Hg4TeSeS2 (Cm)
functional: PW91
remark: doubtful: it includes the strain energy of another functional's geometry
formation energy: -0.17 eV per atom

Pr₃Co₇B₂ (#194)
functional: DFT-PBE
lattice constant a: 5.171 Å
lattice constant c: 14.38 Å

WO₃ (tungsten trioxide) (#221), uniaxial strain ∥ [110]: -3%, transverse dimensions constant
functional: vdW-DF-C09
lowest optical phonon at the zone centre (negative if imaginary): -287.2 cm⁻¹

Al₄AsSb₃ (#8), pressurized to 0.5 GPa
functional: DFT-r2SCAN
calculated band gap: 1.16 eV